First-principles data

- reconstructed clean monoclinic HfO2(001) in which each replaced O then gave way to 2 Br, at 2.8 per nm², recoil ejection of HfBr2 from the surface, Hf at z_top − 2.47 Å (z_top = highest atom), HfBr2 kicked as one unit along the outward normal with its shared ligands, bonded to the surface via 3 Hf-O and 2 Br-Hf, A = 1.06 nm², T = 0 K, 11.77 eV recoil, single trajectory, fragment = kicked atoms + ligands that went with them − any that came off: r2SCAN molecular dynamics (remark: may be off, as the trajectory didn't conserve energy well) elevation gain of the departing fragment at 284.03 fs 3.50 Å, elevation gain of the departing fragment at 380.03 fs 4.02 Å